Computed values

* YBiO4 (yttrium bismuth oxide) (space group I41/amd), constrained to the YVO4 lattice: MGGAC hole effective mass (harmonic mean over directions) 0.524 m_e
* MnNi2Al intermetallic (space group Cmmm), constrained to the MnPt2Al lattice: LDA density of electronic states g(E) within roughly 0.2 eV on either side of the Fermi level 0.592 states/eV per atom, average electron speed at the Fermi level 3.663 10⁵ m/s, spin polarization around the Fermi energy -2.92 %, highest spin moment of any atom 3.557 μB
* Ni2Se (nickel selenide) (space group Cmcm), -2% strain applied along the [001] axis: PBEsol+DMFT largest screened d-shell local moment in the paramagnetic phase 0.166 μB, largest equal-time local magnetic moment of any d shell 1.039 μB, quasiparticle mass enhancement factor m*/m_b 1.571
* bromoform (CHBr3) (space group P63), external pressure of 8 GPa: r²SCAN+D3(BJ) CBM effective mass 0.68 m_e
* hexagonal Sb2Te: r²SCAN+D3(BJ) volume per atom 31.7 Å³/atom
* MnMo5 (space group Cmmm): HSE06 (remark: not the ground state) density of electronic states g(E) within roughly 0.2 eV on either side of the Fermi level 0.557 states/eV per atom, spin polarization around the Fermi energy 36.75 %, Hill shear modulus 97.63 GPa, Hill-averaged Young's modulus 256.6 GPa, highest spin moment of any atom 3.975 μB, ν (Hill average) 0.314
* PbBiSbB2O7 (space group R3): RS-DDH calculated bandgap 3.36 eV
* Ta3Co7RuAl intermetallic (space group P3m1): PET-OMat-S (machine-learned potential) volume per atom 12.8 Å³/atom
* HfZr3Mo2Si4 (hafnium zirconium molybdenum silicide) (space group Amm2), +2% (001) biaxial strain, out-of-plane dimension fixed: r²SCAN calculated bandgap 0.00 eV
* Fe2Co9Pd intermetallic (space group P3m1), +1% strain applied along the [0001] axis: PBEsol net magnetization 1.65 μ_B/atom
* YAuO2 (yttrium gold oxide) (space group P63/mmc), -1.5% strain applied along the [11-20] axis: PET-OMAD-S+D3(BJ) (machine-learned potential) volume per atom 15.7 Å³/atom
* BaSrInVO6 (space group F-43m): r²SCAN (remark: doubtful) hole effective mass (harmonic mean over directions) 1.267 m_e